gas-phase reaction Al(iPr-amd)(CH3)2 → Al(CH3CH(CH3)NC(CH2)NCH(CH3)CH3)(CH3) + CH4, iPr-amd: N,N'-diisopropylacetamidinate by rev-vdW-DF2//PBE0-D3(BJ) (remark: not checked against measurements) → enthalpy of reaction at 298 K 129.1 kJ/mol
the gas-phase reaction RuCp(dmpd) + H2 → Ru(dmpd)H + CpH, dmpd: 2,4-dimethylpentadienyl by PBE0-D3(BJ) (remark: not checked against measurements) → enthalpy of reaction at 298 K 286.2 kJ/mol, entropy of reaction at 298 K and 1 bar 71 J/(mol K)